Simulation summary

r2SCAN-D4/SMD//B3LYP-D4 predicts that the attack of the HO2⁻ anion on the Si-N bond of the silicon nitride model cluster Si(NHSiH3)F2-NHSiH3 in aqueous solution, cleaving it with the O-O bond of the anion preserved (with 3 extra explicit water molecules and 1 M etchant, via an associative route) (remark: this method missed its lab check; in ωB97M-V/SMD it lies below a neighboring minimum, so is no barrier from that side) has a Gibbs energy of the second transition state relative to the separated reactants (H transfer, 25 °C) of -11.5 kJ/mol.
r2SCAN predicts that an O atom (bonded to 2 Ga and 1 Zn; 2.73 Å from the defect) at an O vacancy holding two H (charge +2; as one H on metal and a hydroxyl; the missing O was bonded to 2 Ga and 1 Zn; nearest metals Ga at 1.5 Å, Zn at 2.4 Å, Ga at 2.5 Å, Zn at 3.1 Å and Zn at 3.3 Å) in amorphous Ga-Zn mixed oxide with a molar Ga-to-Zn ratio of 1:1 (remark: not checked against measurements; a learned potential made the glass; without the cell's charged background, about 0.2 eV higher per unit of positive charge; with the core hole its sign may differ) has an initial-state O 1s binding-energy shift (relative to its element's mean in the defect-free film) of 0.01 eV and an initial-state O 1s binding-energy shift (relative to the same atom without the defect) of -0.01 eV.
r2SCAN on r2SCAN+rVV10 geometries gives a free-standing (011) film of 8 cation layers cut from polar orthorhombic (Pca21) Hf0.5Zr0.5O2 (polar axis c, Hf and Zr in alternate planes, with 3 × (O replaced by NH) on each face per 37 Å² cell) (remark: not checked against measurements; it may have no barrier to the lower form; sensitive to the arrangement of H; only metastable) a vacuum level at the polarization's positive face minus that at its negative face of -0.63 eV.
rev-vdW-DF2 predicts that SiCH3 on the θ-CuAl2(101) surface terminated by Al and Cu has a shortest bond from adsorbate Si to surface Cu of 2.42 Å, a shortest bond from adsorbate Si to surface Al of 2.57 Å, a C-H bond length within the adsorbate of 1.10 Å and a C-Si bond length within the adsorbate of 1.91 Å.
PBEsol on HSE06 geometries gives a defect pair of a substitutional Al impurity at the Mg site and a substitutional B impurity at the Mg site in MgO (charge +1, spin 1/2, about Cs symmetry, nucleus: O with 6 Mg at 2.09 to 2.12 Å, 2.99 Å from the atom with the most spin) an isotropic ¹⁷O hyperfine coupling a of -16.9 MHz, an axial ¹⁷O hyperfine coupling b (A∥ = a + 2b) of -0.34 MHz, a quadrupole coupling eQVzz/h of ¹⁷O of 0.39 MHz and a net spin on the atom (in its Voronoi cell) of 0.004 electrons.
r2SCAN on HSE06 geometries gives a defect pair of a substitutional N impurity at the O site and a substitutional Ti impurity at the Hf site in baddeleyite-type HfO2 (charge +2, spin 1/2, on the O site with 3 Hf at a mean 2.08 Å, about C1 symmetry, nucleus: Ti with 6 O at 1.92 to 2.26 Å and 1 N at 2.01 Å, part of the defect, 2.01 Å from the atom with the most spin) (remark: not checked against measurements) a quadrupole coupling eQVzz/h of ⁴⁷Ti of -39.8 MHz.
HSE06 gives O_i close to the Ge(001)–Al2O3 boundary (0.6 Å into the Ge from interface 2, the lower (001) face of Ge against Al2O3, bonded to 2 Ge at charge 0, bonded to 1 Al + 2 Ge at charge -2) (remark: one site in one model; one charge is only metastable; not converged with the cell's size; this method missed its lab check; includes rebonding) a mass-weighted displacement ΔQ between the charge states (0/-2) of 12.0 amu^½ Å.
HSE06 predicts that a defect pair of a substitutional Ga impurity at the Si site and K in an interstitial position in α-quartz SiO2 (P3221, no. 154) (lowest-energy configuration for each charge state) (remark: depends on the cell's size; not checked against measurements) has a pressure coefficient of the transition level's height above the valence band (+1/0) of 37 meV/GPa and a pressure coefficient of the transition level's depth below the conduction band (+1/0) of 68 meV/GPa.
RPBE predicts that a single Mn adatom on Ru(0001) under 3% of biaxial compression (remark: not checked against measurements) has a hopping diffusion barrier in the easiest direction of 0.124 eV.
r2SCAN ΔSCF on r2SCAN+rVV10 geometries gives a C atom (in a molecule with no bond to the surface; bonded to H and 2 N; C-N 1.32 to 1.34 Å) of intact adsorbed 1,2,4-triazole on silicon (100) surface (2×1) whose dimers each carry one hydrogen atom and one OH group, with all the groups on the same side of the row (θ = 0.85 nm⁻²) (remark: the surface is metastable, as it has a lower form) a core-level C 1s binding energy (from the vacuum level of the adsorbate-free surface, calibrated to one measured line) of 291.44 eV.
LAK on r2SCAN geometries gives an O atom (bonded to 4 In; 3.64 Å from the defect) at interstitial H (charge +1; as a hydroxyl; nearest metals In at 2.6 Å, Ga at 2.7 Å, In at 2.7 Å, In at 2.9 Å and In at 3.0 Å) in amorphous 3:1:1 indium-gallium-zinc oxide (remark: such values missed their lab check; a learned potential made the glass) a quadrupole coupling C_Q of ¹⁷O of -3.18 MHz.
HSE06 (partly with r2SCAN force constants) + T-matrix and Boltzmann transport gives substitutional Sr in Ge (charge state -2, off-site Sr (interstitial–vacancy-like), free-carrier scattering neglected, defect concentration 1×10²⁰ cm⁻³) (remark: the same calculation in r2SCAN missed its lab check on dopants that give free carriers; from a small supercell, whose images affect the defect strongly; rough, as an atom is too loosely held to be harmonic) a lattice thermal conductivity at 200 K of 24.7 W/(m K), a lattice thermal conductivity at 400 K of 16.9 W/(m K) and a lattice thermal conductivity at 600 K of 13.3 W/(m K).
r2SCAN predicts that an O atom (bonded to 2 Ga and 1 Zn; 2.69 Å from the defect) at an O vacancy holding one H (charge -1; as H on metal; the missing O was bonded to 3 Ga; nearest metals Ga at 1.6 Å, Ga at 1.7 Å, Ga at 2.2 Å, Ga at 3.2 Å and Ga at 3.3 Å) in amorphous Ga-Zn mixed oxide with a molar Ga-to-Zn ratio of 5:1 (remark: not checked against measurements; a learned potential made the glass; metals trap two of the electrons; without the cell's charged background, about 0.2 eV higher per unit of positive charge; with the core hole its sign may differ) has an initial-state O 1s binding-energy shift (relative to its element's mean in the defect-free film) of 0.04 eV and an initial-state O 1s binding-energy shift (relative to the same atom without the defect) of -0.01 eV.
HSE06 on r2SCAN geometries gives Si on In's site at the perfect screw dislocation in InP (F-43m) (Burgers vector 1/2⟨110⟩, line along ⟨110⟩, core structure: glide set, reconstructed with a double period, one defect per 16.7 Å of line) (remark: the same calculation in r2SCAN missed its lab check in Si) a binding energy to the dislocation (positive if they attract, charge +1) of 0.23 eV.
r2SCAN molecular dynamics gives a recoil event initiated on the oxygen sublattice of InGaZnO4 (Ga/Zn-ordered layered cell with b shortest and c longest, coordinated by 3 In and 1 Zn, 182-atom cell, 0 K, kick tilted about 3° from [100], 60° off the closest bond direction, missing the In atom 3.9 Å downrange by 0.9 Å) (remark: this method missed its lab check in oxides; may depend on the k-points and the cell's size; from the kinematics of one head-on collision with a free atom) a minimum H ion energy to give the threshold recoil (for any lasting damage) of 61.4 eV, a minimum He ion energy to give the threshold recoil (for any lasting damage) of 21.4 eV, a minimum B ion energy to give the threshold recoil (for any lasting damage) of 14.2 eV, a minimum F ion energy to give the threshold recoil (for any lasting damage) of 13.8 eV, a minimum Ar ion energy to give the threshold recoil (for any lasting damage) of 16.8 eV and a minimum As ion energy to give the threshold recoil (for any lasting damage) of 23.6 eV.
LDA predicts that wurtzite GaN with 4.17% Li and 8.33% Si on the cation sublattice (zero stress, single Ga42Si4Li2N48 SQS, homogeneous polarization switching via the nonpolar h-BN-like phase) (remark: not checked against measurements) has a switching barrier of 456.1 meV per formula unit, an energy of the reversed state relative to the start, with the dopants left in place of -2.2 meV per formula unit and a spontaneous polarization (half the charge switched along c) of 137.9 μC/cm².